DFT results

formula; space group; method; result
La6Sb3AsS2; C2/m; r2SCAN+rVV10; "unscreened Drude plasma energy 3.36 eV; lowest plasmon energy ħω_pl 1.01 eV; width Δ(ħω) of the transparency band above the plasmon 0.00 eV; solar absorptance at zero transmittance 66 %; luminous transmittance of a 10 nm thick film 48 %; width of the hyperbolic region 0.00 eV"
tetragonal ErNiB4; I4/mmm; DFT-r2SCAN; "unscreened Drude plasma energy 2.83 eV; lowest plasmon energy ħω_pl 19.96 eV; solar absorptance at zero transmittance 49 %; luminous transmittance of a 10 nm thick film 29 %; width of the hyperbolic region 0.00 eV; mean imaginary part of the interband dielectric function from 800 to 2500 nm 29"
HfZrGe2; R-3m; DFT-r2SCAN; "unscreened Drude plasma energy 2.90 eV; lowest plasmon energy ħω_pl 17.94 eV; solar absorptance at zero transmittance 48 %; luminous transmittance of a 10 nm thick film 23 %; width of the hyperbolic region 0.00 eV; mean imaginary part of the interband dielectric function from 800 to 2500 nm 29"
rhombohedral Sc8SiSe4S3; R-3m; DFT-r2SCAN; "unscreened Drude plasma energy 3.65 eV; minimum unscreened plasma energy over polarizations 2.88 eV; lowest plasmon energy ħω_pl 18.68 eV; solar absorptance at zero transmittance 51 %; luminous transmittance of a 10 nm thick film 53 %; width of the hyperbolic region 0.25 eV"
orthorhombic Hf2AuC; Cmcm; DFT-r2SCAN; "unscreened Drude plasma energy 3.54 eV; minimum unscreened plasma energy over polarizations 2.87 eV; lowest plasmon energy ħω_pl 15.89 eV; solar absorptance at zero transmittance 48 %; luminous transmittance of a 10 nm thick film 28 %; width of the hyperbolic region 0.00 eV"
cubic TiVMoIr; F-43m; DFT-r2SCAN; "unscreened Drude plasma energy 2.89 eV; lowest plasmon energy ħω_pl 13.94 eV; LSPR quality factor −ε′/ε″ (λ = 633 nm) 0.08; solar absorptance at zero transmittance 35 %; luminous transmittance of a 10 nm thick film 12 %; mean imaginary part of the interband dielectric function from 800 to 2500 nm 56"
orthorhombic Ba3AuAl4; Pmmn; DFT-r2SCAN; "unscreened Drude plasma energy 2.11 eV; minimum unscreened plasma energy over polarizations 0.75 eV; lowest plasmon energy ħω_pl 10.18 eV; solar absorptance at zero transmittance 48 %; luminous transmittance of a 10 nm thick film 30 %; width of the hyperbolic region 0.00 eV"
monoclinic Ba2IrAu; P21/m; DFT-r2SCAN; "unscreened Drude plasma energy 2.53 eV; minimum unscreened plasma energy over polarizations 2.14 eV; lowest plasmon energy ħω_pl 8.32 eV; solar absorptance at zero transmittance 55 %; luminous transmittance of a 10 nm thick film 35 %; width of the hyperbolic region 0.00 eV"
trigonal Bi4AuTe7; P-3m1; r2SCAN+rVV10; "unscreened Drude plasma energy 1.62 eV; minimum unscreened plasma energy over polarizations 0.99 eV; lowest plasmon energy ħω_pl 16.46 eV; solar absorptance at zero transmittance 38 %; luminous transmittance of a 10 nm thick film 8 %; width of the hyperbolic region 0.00 eV"
orthorhombic Sr2Pd2Ge3; Cmcm; DFT-r2SCAN; "unscreened Drude plasma energy 2.64 eV; minimum unscreened plasma energy over polarizations 1.75 eV; lowest plasmon energy ħω_pl 13.24 eV; solar absorptance at zero transmittance 52 %; luminous transmittance of a 10 nm thick film 35 %; width of the hyperbolic region 0.00 eV"
monoclinic CaZn2Ga4; C2/m; DFT-r2SCAN; "unscreened Drude plasma energy 5.19 eV; minimum unscreened plasma energy over polarizations 3.45 eV; lowest plasmon energy ħω_pl 13.30 eV; LSPR quality factor −ε′/ε″ (λ = 633 nm) 0.19; solar absorptance at zero transmittance 31 %; luminous transmittance of a 10 nm thick film 11 %"
orthorhombic NdAuAl; Pnma; DFT-r2SCAN; "unscreened Drude plasma energy 3.21 eV; minimum unscreened plasma energy over polarizations 2.83 eV; lowest plasmon energy ħω_pl 13.07 eV; LSPR quality factor −ε′/ε″ (λ = 633 nm) 0.20; solar absorptance at zero transmittance 43 %; luminous transmittance of a 10 nm thick film 33 %"
Pd5Sb; C2/m; DFT-r2SCAN; "unscreened Drude plasma energy 4.25 eV; minimum unscreened plasma energy over polarizations 4.08 eV; LSPR quality factor −ε′/ε″ (λ = 633 nm) 0.48; solar absorptance at zero transmittance 35 %; luminous transmittance of a 10 nm thick film 28 %; width of the hyperbolic region 0.00 eV"
Sc2Zr2BiSb; I4mm; DFT-r2SCAN; "unscreened Drude plasma energy 3.32 eV; minimum unscreened plasma energy over polarizations 2.43 eV; lowest plasmon energy ħω_pl 16.10 eV; solar absorptance at zero transmittance 49 %; luminous transmittance of a 10 nm thick film 37 %; width of the hyperbolic region 0.00 eV"
orthorhombic La3Pd2Au3; Cmcm; DFT-r2SCAN; "unscreened Drude plasma energy 2.80 eV; minimum unscreened plasma energy over polarizations 1.96 eV; lowest plasmon energy ħω_pl 11.29 eV; LSPR quality factor −ε′/ε″ (λ = 633 nm) 0.23; solar absorptance at zero transmittance 44 %; luminous transmittance of a 10 nm thick film 36 %"
YPu3O8; R-3m; r2SCAN+U; "unscreened Drude plasma energy 1.12 eV; lowest plasmon energy ħω_pl 0.44 eV; onset of interband transitions 0.70 eV; width Δ(ħω) of the transparency band above the plasmon 0.26 eV; solar absorptance at zero transmittance 81 %; luminous transmittance of a 10 nm thick film 73 %"
tetragonal VMnFe2; P4/mmm; DFT-r2SCAN; "unscreened Drude plasma energy 4.33 eV; minimum unscreened plasma energy over polarizations 4.24 eV; lowest plasmon energy ħω_pl 12.83 eV; solar absorptance at zero transmittance 39 %; luminous transmittance of a 10 nm thick film 15 %; width of the hyperbolic region 0.00 eV"
Nb2MnCo9; P4/mmm; DFT-r2SCAN; "unscreened Drude plasma energy 3.25 eV; minimum unscreened plasma energy over polarizations 2.77 eV; lowest plasmon energy ħω_pl 15.77 eV; solar absorptance at zero transmittance 37 %; luminous transmittance of a 10 nm thick film 12 %; width of the hyperbolic region 0.00 eV"
orthorhombic Ca2CuAu; Amm2; DFT-r2SCAN; "unscreened Drude plasma energy 4.70 eV; minimum unscreened plasma energy over polarizations 3.98 eV; lowest plasmon energy ħω_pl 8.56 eV; LSPR quality factor −ε′/ε″ (λ = 633 nm) 0.41; solar absorptance at zero transmittance 36 %; luminous transmittance of a 10 nm thick film 37 %"
orthorhombic HfNiB4; Pbam; DFT-r2SCAN; "unscreened Drude plasma energy 3.09 eV; minimum unscreened plasma energy over polarizations 2.68 eV; lowest plasmon energy ħω_pl 22.17 eV; solar absorptance at zero transmittance 48 %; luminous transmittance of a 10 nm thick film 33 %; width of the hyperbolic region 0.00 eV"
Co8Si; I4/mmm; DFT-r2SCAN; "unscreened Drude plasma energy 5.35 eV; minimum unscreened plasma energy over polarizations 5.09 eV; lowest plasmon energy ħω_pl 15.19 eV; LSPR quality factor −ε′/ε″ (λ = 633 nm) 0.43; solar absorptance at zero transmittance 31 %; luminous transmittance of a 10 nm thick film 20 %"
hexagonal Zr4CuSnC2; P-6m2; DFT-r2SCAN; "unscreened Drude plasma energy 3.43 eV; minimum unscreened plasma energy over polarizations 2.29 eV; lowest plasmon energy ħω_pl 16.31 eV; solar absorptance at zero transmittance 46 %; luminous transmittance of a 10 nm thick film 27 %; width of the hyperbolic region 0.00 eV"
orthorhombic CoNiZn2; Cmmm; DFT-r2SCAN; "unscreened Drude plasma energy 5.07 eV; minimum unscreened plasma energy over polarizations 4.38 eV; lowest plasmon energy ħω_pl 14.49 eV; LSPR quality factor −ε′/ε″ (λ = 633 nm) 0.28; solar absorptance at zero transmittance 40 %; luminous transmittance of a 10 nm thick film 25 %"
Pd3Ge; I4/mcm; DFT-r2SCAN; "unscreened Drude plasma energy 2.32 eV; minimum unscreened plasma energy over polarizations 2.12 eV; LSPR quality factor −ε′/ε″ (λ = 633 nm) 0.11; solar absorptance at zero transmittance 38 %; luminous transmittance of a 10 nm thick film 17 %; width of the hyperbolic region 0.00 eV"
tetragonal TiRhPdIn; I-4m2; DFT-r2SCAN; "unscreened Drude plasma energy 1.79 eV; minimum unscreened plasma energy over polarizations 1.50 eV; lowest plasmon energy ħω_pl 12.02 eV; solar absorptance at zero transmittance 46 %; luminous transmittance of a 10 nm thick film 20 %; width of the hyperbolic region 0.00 eV"
orthorhombic Rh5AuZn6; Immm; DFT-r2SCAN; "unscreened Drude plasma energy 5.30 eV; minimum unscreened plasma energy over polarizations 4.82 eV; lowest plasmon energy ħω_pl 18.76 eV; LSPR quality factor −ε′/ε″ (λ = 633 nm) 0.08; solar absorptance at zero transmittance 39 %; luminous transmittance of a 10 nm thick film 25 %"
tetragonal V2Rh9Zn; P4/mmm; DFT-r2SCAN; "unscreened Drude plasma energy 4.96 eV; minimum unscreened plasma energy over polarizations 4.23 eV; lowest plasmon energy ħω_pl 9.69 eV; LSPR quality factor −ε′/ε″ (λ = 633 nm) 0.42; solar absorptance at zero transmittance 26 %; luminous transmittance of a 10 nm thick film 7 %"
tetragonal Zr4IrAu; P4/mmm; DFT-r2SCAN; "unscreened Drude plasma energy 3.64 eV; minimum unscreened plasma energy over polarizations 2.53 eV; lowest plasmon energy ħω_pl 13.02 eV; solar absorptance at zero transmittance 39 %; luminous transmittance of a 10 nm thick film 18 %; width of the hyperbolic region 0.00 eV"
tetragonal LaNiPtSb2; P4/nmm; DFT-r2SCAN; "unscreened Drude plasma energy 3.94 eV; minimum unscreened plasma energy over polarizations 3.31 eV; lowest plasmon energy ħω_pl 14.61 eV; LSPR quality factor −ε′/ε″ (λ = 633 nm) 0.08; solar absorptance at zero transmittance 45 %; luminous transmittance of a 10 nm thick film 30 %"
tetragonal Ta3RuRh2; P4/mmm; DFT-r2SCAN; "unscreened Drude plasma energy 6.14 eV; minimum unscreened plasma energy over polarizations 5.15 eV; lowest plasmon energy ħω_pl 9.98 eV; solar absorptance at zero transmittance 38 %; luminous transmittance of a 10 nm thick film 17 %; width of the hyperbolic region 0.00 eV"
orthorhombic TiZn6Al; Cmmm; DFT-r2SCAN; "unscreened Drude plasma energy 4.33 eV; minimum unscreened plasma energy over polarizations 4.06 eV; lowest plasmon energy ħω_pl 13.94 eV; LSPR quality factor −ε′/ε″ (λ = 633 nm) 0.08; solar absorptance at zero transmittance 37 %; luminous transmittance of a 10 nm thick film 13 %"
hexagonal CoAl6Ge2; P-62m; DFT-r2SCAN; "unscreened Drude plasma energy 4.95 eV; minimum unscreened plasma energy over polarizations 3.79 eV; lowest plasmon energy ħω_pl 17.18 eV; solar absorptance at zero transmittance 37 %; luminous transmittance of a 10 nm thick film 9 %; width of the hyperbolic region 0.00 eV"